Computed values

r2SCAN+rVV10 run on cubic ZrO2(111)/ZnO(10-10) finished: work of separation = 1.33 J/m², d_min (film–substrate) = 1.96 Å, interfacial dipole shift = 0.409 eV
r2SCAN+rVV10 run on Si2N2O(010)/hexagonal BN(0001) finished: work of separation = 0.364 J/m², d_min (film–substrate) = 1.60 Å, interfacial dipole shift = 0.407 eV
r2SCAN+rVV10 run on LaN(100)/Cu2ZnSnS4(001), lattice match 2 finished: work of separation = 1.55 J/m², d_min (film–substrate) = 1.95 Å
r2SCAN+rVV10 run on F-43m InP(110) on F-43m LiZnN(110) finished: work of separation = 1.00 J/m², d_min (film–substrate) = 1.75 Å, interfacial dipole shift = 1.40 eV